According to DFT-r2SCAN, an O atom (neighbours Ga at 1.90 Å (which has 3 O), Ga at 1.94 Å (4 O), Zn at 2.12 Å (3 O), In at 2.27 Å (6 O); 2.58 Å from the defect) at an O vacancy holding two H (charge 0; as two H on metals; the missing O was bonded to 2 Ga and 1 Zn; nearest metals Ga at 1.7 Å, Ga at 1.9 Å, Zn at 2.0 Å, Zn at 3.8 Å and In at 3.9 Å) in am-InGaZnO₄ (remark: not checked against measurements; a learned potential made the glass; with the core hole its sign may differ) has an O 1s BE shift (initial state only) vs. mean O BE of the defect-free film of 0.64 eV and an initial-state O 1s core-level shift (CLS) from the same atom's binding energy in the pristine structure of 0.31 eV.